First-principles data

According to PET-OMat-S (machine-learned potential), trigonal CaGaGeH in P3m1 has a lowest optical-branch frequency at the BZ center (negative for an imaginary mode) of 141.2 cm⁻¹.
According to MACE-MPA-0 (machine-learned potential), Ba2BiNbO6 in Amm2 has a lowest optical-branch frequency at the BZ center (negative for an imaginary mode) of 20.28 cm⁻¹.
At the DFT-PBE level, In2PAs in P-4m2 shows a lowest optical-branch frequency at the BZ center (negative for an imaginary mode) of 58.03 cm⁻¹.
At the PET-OMat-S (machine-learned potential) level, tetragonal TaCoAl₂ in P4/mmm shows a lowest optical-branch frequency at the BZ center (negative for an imaginary mode) of 110.4 cm⁻¹.
At the DFT-PBEsol level, CaMgZn4As4 in P2/m (+1.5% shear strain between [100] and [010]) shows a lowest optical-branch frequency at the BZ center (negative for an imaginary mode) of 59.59 cm⁻¹.
At the PET-OMat-S (machine-learned potential) level, cubic Sr₂FeSeO₆ in Fm-3m shows a lowest optical-branch frequency at the BZ center (negative for an imaginary mode) of -105.4 cm⁻¹.
At the DFT-PBE level, AlB2-type VB₂ in P6/mmm (uniaxially strained by +0.8% along [1-100]) shows a lowest optical-branch frequency at the BZ center (negative for an imaginary mode) of 459.8 cm⁻¹.
At the DFT (r2SCAN) level, a two-dimensional structure of WS₂ (under an in-plane biaxial strain of -0.75%) shows a lowest optical-branch frequency at the BZ center (negative for an imaginary mode) of 296.1 cm⁻¹.
According to MACE-MPA-0 (machine-learned potential), monoclinic ScCu₃In₂O₆ in C2/m has a lowest optical-branch frequency at the BZ center (negative for an imaginary mode) of 73.18 cm⁻¹.
According to GFN1-xTB (tight binding), a two-dimensional structure of ZrSe₂ (-1.2% uniaxial strain along the shortest lattice vector) has a lowest optical-branch frequency at the BZ center (negative for an imaginary mode) of 113.2 cm⁻¹.
At the DFT-PBEsol level, a two-dimensional structure of SnS₂ (under an in-plane biaxial strain of +1.5%) shows a lowest optical-branch frequency at the BZ center (negative for an imaginary mode) of 191.9 cm⁻¹.
According to PET-OMat-S (machine-learned potential), rhombohedral V₃Mo₂N₅ in R-3m has a lowest optical-branch frequency at the BZ center (negative for an imaginary mode) of 69.22 cm⁻¹.